Calculated properties

| Formula | System | Method | Remark | W 4f7/2 BE (vs. EF, one-point calibration to experiment) [eV] | ΔEB(W 4f7/2) relative to the substrate line [eV] |
|---|---|---|---|---|---|
| bare W(110) | surface W atom (bonded to 10 W, and to C and Co of the adsorbate; level with the adsorbate-free surface's top heavy atom) beside reacted CoCp(CO)2 (split into C6H5CoO (on W) and CO (on W)), coverage 0.88 per nm² | RPBE ΔSCF on r2SCAN+rVV10 geometries | its lab check passed, but had no case like this; other products may be lower | 31.31 | -0.09 |